DFT results

Q: What does r²SCAN shifted to the HSE06 gap+SOC give for Tl5AtF8 in I-4?
A: The threshold energy for direct absorption of 1 per micrometer is 3.28 eV, the calculated E_onset − Eg is 0.12 eV, the threshold energy for direct absorption of 10 per micrometer is 4.62 eV, the optical absorption coefficient for vertical transitions at a wavelength of 589 nm is 0.00 per μm and the ideal solar cell efficiency η (thickness L = 0.5 μm, direct absorption) is 2.2 %.

Q: What does r²SCAN+rVV10 shifted to the HSE06 gap give for C13H11Cl2N2Sb in P2_1/m?
A: The threshold energy for direct absorption of 1 per micrometer is 2.99 eV, the calculated E_onset − Eg is 0.09 eV, the threshold energy for direct absorption of 10 per micrometer is 3.12 eV, the optical absorption coefficient for vertical transitions at a wavelength of 589 nm is 0.00 per μm and the ideal solar cell efficiency η (thickness L = 0.5 μm, direct absorption) is 4.4 %.

Q: What does r²SCAN shifted to the HSE06 gap give for scheelite-type HfGeO4?
A: The threshold energy for direct absorption of 1 per micrometer is 6.44 eV, the calculated E_onset − Eg is 0.23 eV, the threshold energy for direct absorption of 10 per micrometer is 6.62 eV, the optical absorption coefficient for vertical transitions at a wavelength of 589 nm is 0.00 per μm and the ideal solar cell efficiency η (thickness L = 0.5 μm, direct absorption) is 0.0 %.

Task: estimate the r²SCAN shifted to the HSE06 gap result for CuK2CsO2 in Pnnm.
Answer: threshold energy for direct absorption of 1 per micrometer 3.38 eV, calculated E_onset − Eg 0.34 eV, threshold energy for direct absorption of 10 per micrometer 4.47 eV, optical absorption coefficient for vertical transitions at a wavelength of 589 nm 0.00 per μm and ideal solar cell efficiency η (thickness L = 0.5 μm, direct absorption) 1.6 %

Q: What does r²SCAN+rVV10 shifted to the HSE06 gap give for AlK2P2S7 in C2/m?
A: The threshold energy for direct absorption of 1 per micrometer is 3.76 eV, the calculated E_onset − Eg is 0.56 eV, the threshold energy for direct absorption of 10 per micrometer is 4.47 eV, the optical absorption coefficient for vertical transitions at a wavelength of 589 nm is 0.00 per μm and the ideal solar cell efficiency η (thickness L = 0.5 μm, direct absorption) is 0.9 %.

Task: estimate the r²SCAN+rVV10 shifted to the HSE06 gap result for C16H12CdN10S2 in P-1.
Answer: threshold energy for direct absorption of 1 per micrometer 4.26 eV, calculated E_onset − Eg 0.12 eV, threshold energy for direct absorption of 10 per micrometer 5.02 eV, optical absorption coefficient for vertical transitions at a wavelength of 589 nm 0.00 per μm and ideal solar cell efficiency η (thickness L = 0.5 μm, direct absorption) 0.0 %

Q: What does r²SCAN+rVV10 shifted to the HSE06 gap give for BeSe in P-3m1?
A: The threshold energy for direct absorption of 1 per micrometer is 5.19 eV, the calculated E_onset − Eg is 1.40 eV, the threshold energy for direct absorption of 10 per micrometer is 5.40 eV, the optical absorption coefficient for vertical transitions at a wavelength of 589 nm is 0.00 per μm and the ideal solar cell efficiency η (thickness L = 0.5 μm, direct absorption) is 0.0 %.

Task: estimate the r²SCAN+U+rVV10 shifted to the HSE06 gap result for Mn4(C2O4)(PO4)2·2H2O in P2_1/c.
Answer: threshold energy for direct absorption of 1 per micrometer 4.32 eV, calculated E_onset − Eg 0.62 eV, threshold energy for direct absorption of 10 per micrometer 6.42 eV, optical absorption coefficient for vertical transitions at a wavelength of 589 nm 0.00 per μm and ideal solar cell efficiency η (thickness L = 0.5 μm, direct absorption) 0.2 %